When In4SbTe3 (I4/mmm, No. 139) is calculated with r²SCAN+rVV10, the width of the hyperbolic range of photon energy is 0.00 eV, the chroma C* is 8, the lightness L* is 77, the redness a* is -1, the yellowness b* is -8 and the least plasma energy over polarisations is 6.02 eV.

We ran optB86b-vdW on sinoite (disilicon dinitride oxide) and found that its theoretical band gap is 5.01 eV.

We ran isotropic Eliashberg theory in r²SCAN on Nd3B2N3 (Cmmm, No. 65) and found that its superconducting temperature by isotropic Eliashberg theory is 9.4 K.

We ran r²SCAN+D4 on dimorphite (tetraarsenic trisulfide) (Pnma, No. 62) and found that its net moment is 0.00 μB/atom.